According to DFT-PBE, Ag3Sn (space group No. 221) has a density of states within about 0.2 eV of the Fermi energy of 0.292 states/eV per atom and an average v_F of 11.76 10⁵ m/s.
According to DFT-PBEsol, W2MoGe3Si3 (space group No. 107) (-2% biaxial strain in the (001) plane) has a density of states within about 0.2 eV of the Fermi energy of 0.211 states/eV per atom, an energy relative to the unstrained structure of 17.46 meV per atom and a half-trace of the in-plane stress tensor (compression negative) of -9.945 GPa.
According to LAK, CdSnP2 (space group R3m) (-2.4% uniaxial strain along [1-100]) has a density of states within about 0.2 eV of the Fermi energy of 0.052 states/eV per atom.
According to DFT (LDA), Cu2PbPAs (space group No. 99) has a density of states within about 0.2 eV of the Fermi energy of 0.363 states/eV per atom.
At the DFT (LDA) level, ordered In0.25Al0.75Sb (space group No. 25) (on the lattice of GaAl3Sb4) shows a density of states within about 0.2 eV of the Fermi energy of 0.628 states/eV per atom.
According to DFT-PBE, FeCoNi (space group No. 10) (+0.8% uniaxial strain along [001]) has a density of states within about 0.2 eV of the Fermi energy of 0.828 states/eV per atom, a spin polarization near E_F of -62.87 %, a highest spin magnetic moment among all atomic sites of 2.655 μB, an energy relative to the unstrained structure of 0.662 meV per atom and a longitudinal stress in uniaxial tension (+) or compression (−) of 2.417 GPa.
According to DFT-PBEsol, Sr2HfNbO6 (space group No. 123) has a density of states within about 0.2 eV of the Fermi energy of 0.256 states/eV per atom.
At the DFT (r2SCAN) level, TiNbN2 (space group Pmm2) (on the lattice of TiWN2) shows a density of states within about 0.2 eV of the Fermi energy of 0.561 states/eV per atom, an average v_F of 3.036 10⁵ m/s, a modulus of rigidity (Hill average) of 201.2 GPa, an E_Hill of 506.8 GPa, a Voigt-Reuss-Hill Poisson ratio ν_VRH of 0.259 and a longitudinal wave velocity of the polycrystalline aggregate of 9.341 km/s.
At the DFT-PBE level, TiNbAlC (space group No. 187) (-1% biaxial strain in the (0001) plane) shows a density of states within about 0.2 eV of the Fermi energy of 0.332 states/eV per atom.
According to AM05, K2RuMoO6 (space group No. 123) has a density of states within about 0.2 eV of the Fermi energy of 0.346 states/eV per atom.
According to DFT (r2SCAN), IrPt2NiSi2 (space group No. 166) has a density of states within about 0.2 eV of the Fermi energy of 0.562 states/eV per atom.
According to DFT-PBEsol, L12 Ni3Ge (on the lattice of Ni3Si) (remark: doubtful) has a density of states within about 0.2 eV of the Fermi energy of 0.448 states/eV per atom.
According to DFT (LDA), rock-salt YBi (space group Fm-3m) has a density of states within about 0.2 eV of the Fermi energy of 0.146 states/eV per atom.
At the DFT-PBEsol level, MgAuP (space group No. 189) (on the lattice of MgAgP) shows a density of states within about 0.2 eV of the Fermi energy of 0.162 states/eV per atom.
At the DFT (LDA) level, ScAl2BN4 (space group P3m1) (on the lattice of GaAl2BN4) (remark: doubtful) shows a density of states within about 0.2 eV of the Fermi energy of 0.076 states/eV per atom.
According to DFT-PBE, CoAuSi2 (space group No. 31) has a density of states within about 0.2 eV of the Fermi energy of 0.376 states/eV per atom.
According to DFT-PBEsol, RuPd2NiSi2 (space group No. 156) has a density of states within about 0.2 eV of the Fermi energy of 0.508 states/eV per atom.
According to DFT (r2SCAN), Hf2WCrN2 (space group No. 99) has a density of states within about 0.2 eV of the Fermi energy of 0.382 states/eV per atom.
At the DFT (LDA) level, CoPdGe2 (space group No. 31) (+3% uniaxial strain along [100], other dimensions held) shows a density of states within about 0.2 eV of the Fermi energy of 0.401 states/eV per atom, an energy relative to the unstrained structure of 7.298 meV per atom and a longitudinal stress in uniaxial tension (+) or compression (−) of 5.192 GPa.
According to DFT-PBEsol, ThNi2 (space group No. 227) has a density of states within about 0.2 eV of the Fermi energy of 1.002 states/eV per atom, a modulus of rigidity (Hill average) of 47.96 GPa, an E_Hill of 129.9 GPa, an elastic stiffness coefficient c11 of 199.4 GPa, an elastic stiffness coefficient c12 of 123.3 GPa and an elastic stiffness coefficient c44 of 55.99 GPa.
At the r²SCAN+D3(BJ) level, Au2CuInSn4 (space group No. 10) (+2.25% uniaxial strain along [100]) shows a density of states within about 0.2 eV of the Fermi energy of 0.408 states/eV per atom.
At the DFT (r2SCAN) level, ZrTi3Si2Ge2 (space group No. 6) shows a density of states within about 0.2 eV of the Fermi energy of 0.362 states/eV per atom.
According to DFT-PBEsol, Ru3Ir (space group No. 44) (-0.8% biaxial strain in the (100) plane) has a density of states within about 0.2 eV of the Fermi energy of 0.768 states/eV per atom, an average v_F of 6.185 10⁵ m/s, an energy relative to the unstrained structure of 4.218 meV per atom and a half-trace of the in-plane stress tensor (compression negative) of -6.253 GPa.
At the revPBE level, W2CoNi (space group No. 123) (remark: not the ground state) shows a density of states within about 0.2 eV of the Fermi energy of 1.160 states/eV per atom, a spin polarization near E_F of 1.10 % and a highest spin magnetic moment among all atomic sites of 0.595 μB.
According to DFT-PBE, CuH2 (space group No. 136) has a density of states within about 0.2 eV of the Fermi energy of 0.158 states/eV per atom.
At the DFT-PBEsol level, ZrN (space group No. 194) (-0.5% uniaxial strain along [0001]) shows a density of states within about 0.2 eV of the Fermi energy of 0.257 states/eV per atom.
According to DFT-PBEsol, Ag (space group No. 63) has a density of states within about 0.2 eV of the Fermi energy of 0.241 states/eV per atom and an average v_F of 13.00 10⁵ m/s.
At the LDA (VWN) level, L12 LiAu3 shows a density of states within about 0.2 eV of the Fermi energy of 0.306 states/eV per atom and an average v_F of 7.286 10⁵ m/s.
According to DFT-PBEsol, TiVS2Se2 (space group No. 10) has a density of states within about 0.2 eV of the Fermi energy of 0.607 states/eV per atom and a highest spin magnetic moment among all atomic sites of 0.000 μB.
At the PW91 level, Zn2SeTe (space group P-6m2) (on the lattice of Mn2SeTe) shows a density of states within about 0.2 eV of the Fermi energy of 0.214 states/eV per atom and an average v_F of 4.686 10⁵ m/s.
According to DFT (r2SCAN), RuNiSi4 (space group No. 166) has a density of states within about 0.2 eV of the Fermi energy of 0.327 states/eV per atom.
At the DFT (LDA) level, a nanosheet of HfZrSe2Te2 (remark: doubtful) shows a density of states within about 0.2 eV of the Fermi energy of 0.216 states/eV per atom.